Simulation summary

Cs2CdBr2F2 [I4/mmm, No. 139] | r²SCAN+rVV10 | energy offset between the first and second valence bands 0.00 eV
Pd4InBi [C2/m] | r2SCAN | shear elastic modulus 20.7 GPa | E 59.0 GPa | Poisson ratio 0.42 | calculated density 11.7 g/cm³ | B 125 GPa | A_U 4.7
Ti3Co2Sn3 [P-62m] | r2SCAN | interband contribution to ε_2 at 3 eV 20 | interband contribution to ε_2 at 5 eV 10
ScMoB2 [Amm2, No. 38] | r2SCAN | formation energy per atom -0.62 eV per atom
Pd14InBi [P4/mmm] | r2SCAN (remark: metallic, and in good metals electrons carry most of the heat) | K/μ 4.16 | speed of longitudinal sound waves 4.30 km/s | sound velocity v_T (shear mode) 1.83 km/s | average sound velocity 2.07 km/s | Debye temperature (Θ_D) 246 K | minimal lattice thermal conductivity (k_min) 0.71 W m-1 K-1
AgMn2PaO6 [R3, No. 146] | r²SCAN+U shifted to the HSE06 gap | theoretical energy difference ΔE (absorption onset minus band gap) 0.31 eV | energy at which direct absorption first reaches 10 per micrometre 1.92 eV | absorption coefficient at 589 nm from direct transitions 29 per μm | maximum theoretical PV efficiency for a 0.5-micrometer-thick absorber (direct absorption only) 20.0 %
Sr2InTiS5 [Cmc21] | r2SCAN | electron mass parallel to the a-axis 13 m_e | b-axis electron effective mass 36 m_e
La2Co2Sn [Cmmm, No. 65] | r2SCAN | highest spin moment in any atom-centred sphere 1.64 Bohr magnetons
C8H20N2O4 [P-1, No. 2] | r²SCAN+rVV10 | shear elastic modulus 5.6 GPa | E 14.8 GPa | Poisson ratio 0.33 | calculated density 1.28 g/cm³ | B 13.6 GPa | A_U 1.4
Sc3Sn5 [Fddd, No. 70] | r2SCAN | interband contribution to ε_2 at 3 eV 17 | interband contribution to ε_2 at 5 eV 8.3
PtHg2 [P4/mmm, No. 123] | r2SCAN | n(Pt 5d) per atom summed over filled states 9.3 | E_F-referenced center of mass of the occupied Pt 5d partial DOS -3.13 eV | n(Hg 5d) per atom summed over filled states 9.9 | E_F-referenced center of mass of the occupied Hg 5d partial DOS -7.61 eV
Rb3LiPa2S6 [C2/m, No. 12] | r²SCAN+rVV10 | average Bader charge of Rb 0.80 e | average Bader charge of Li 0.92 e | average Bader charge of Pa 2.24 e | average Bader charge of S -1.30 e
KFeCr2O8 [P-3, No. 147] | r²SCAN+U | theoretical E_g (direct) 2.34 eV
C6H16Cl2P2Sn [P-1, No. 2] | r²SCAN+rVV10 shifted to the HSE06 gap | 589 nm refractive index along an indicatrix axis inclined at 46° to b 1.88 | n (λ = 589 nm, E at 42° to a) 1.90 | refractive index (589 nm, 47° from c) 1.94
La2PdGa7 [P4mm, No. 99] | r2SCAN | CIELAB lightness 82 | a* value 0.00 | b* 2 | C* 2
Sr3SnSe4 [P4/mmm] | r²SCAN+rVV10 | n(Sn 5s) per atom summed over filled states 1.9 | occupied Sn 5s band center relative to the valence band maximum -6.01 eV | n(Sn 5p) per atom summed over filled states 1.7 | n(Se 4p) per atom summed over filled states 5.2 | occupied Se 4p band center relative to the valence band maximum -2.49 eV
Na3Sc2AlO6 [C2/m] | r2SCAN | nearest-neighbour Al–O distance 1.97 Å | nearest-neighbour Sc–O distance 2.11 Å | nearest-neighbour Na–O distance 2.35 Å
Mg5TiZn6 [Cmmm, No. 65] | r2SCAN | Ti-3d N(E_F) per eV per Ti atom 1.71 | Zn-3d N(E_F) per eV per Zn atom 0.007
BaAg6P2 [P4/mmm, No. 123] | r2SCAN (remark: metallic, and in good metals electrons carry most of the heat) | K/μ 2.64 | speed of longitudinal sound waves 3.41 km/s | sound velocity v_T (shear mode) 1.71 km/s | average sound velocity 1.92 km/s | Debye temperature (Θ_D) 209 K | minimal lattice thermal conductivity (k_min) 0.51 W m-1 K-1
Sr2NiIr3As4 [P-4m2, No. 115] | r2SCAN | nearest-neighbour Ir–As distance 2.47 Å | nearest-neighbour Ni–As distance 2.51 Å | nearest-neighbour Sr–As distance 3.25 Å
RaCuO2 [Cmcm, No. 63] | r²SCAN shifted to the HSE06 gap | long-wavelength index of refraction 2.24 | high-frequency dielectric constant 5.03 | n(589 nm) 2.45 | zero-frequency electronic birefringence Δn(0) 0.867 | Δn at 589 nm 1.260 | energy at which direct absorption first reaches 1 per micrometre 3.14 eV
CsAuI2Br [I4/mmm] | r²SCAN+rVV10 | ab-plane hole mass 0.13 m_e | m_h* (∥ c) 1.8 m_e
Pb2AsAt [R-3m] | r²SCAN+rVV10 | electronic DOS at the Fermi energy 0.045 per eV per atom
Mg14CoMnO16 [P4/mmm, No. 123] | r²SCAN+U | average volume per atom 9.4 A^3/atom
AcTl3 [Pm-3m, No. 221] | r2SCAN | interband contribution to ε_2 at 0.5 eV 137 | interband contribution to ε_2 at 0.75 eV 62 | interband contribution to ε_2 at 1 eV 44 | interband contribution to ε_2 at 1.25 eV 26 | interband contribution to ε_2 at 1.5 eV 23 | interband contribution to ε_2 at 2 eV 15
YbGa4 [C2/m] | r2SCAN | Re ε_r at 633 nm wavelength 3.5 | imaginary relative permittivity (2nk) at 633 nm 28
Sr5AuZn2 [I4/mcm, No. 140] | r2SCAN | shear elastic modulus 11.3 GPa | E 29.3 GPa | Poisson ratio 0.30 | calculated density 4.60 g/cm³ | B 25.0 GPa | A_U 0.01
La2Pd4Ga3 [Cmce] | r2SCAN | average Bader charge of La 1.49 e | average Bader charge of Pd -0.83 e | average Bader charge of Ga 0.11 e
ScZr2Ru4Al [R-3m, No. 166] | r2SCAN | Sc-3d N(E_F) per eV per Sc atom 0.25 | Zr-4d N(E_F) per eV per Zr atom 0.41 | Ru-4d N(E_F) per eV per Ru atom 0.40 | Al-3p N(E_F) per eV per Al atom 0.23
Ba3RhAg [P2_1/m, No. 11] | r2SCAN | interband contribution to ε_2 at 0.5 eV 44 | interband contribution to ε_2 at 0.75 eV 24 | interband contribution to ε_2 at 1 eV 13 | interband contribution to ε_2 at 1.25 eV 13 | interband contribution to ε_2 at 1.5 eV 13 | interband contribution to ε_2 at 2 eV 12
CaY2Pt3 [P4/mmm, No. 123] | r2SCAN | n(Y 4d) per atom summed over filled states 2.1 | E_F-referenced center of mass of the occupied Y 4d partial DOS -3.17 eV | n(Pt 5d) per atom summed over filled states 9.2 | E_F-referenced center of mass of the occupied Pt 5d partial DOS -3.30 eV
RbCaZnCl5 [C2/c, No. 15] | r²SCAN+rVV10 | average Bader charge of Rb 0.88 e | average Bader charge of Ca 1.60 e | average Bader charge of Zn 1.19 e | average Bader charge of Cl -0.73 e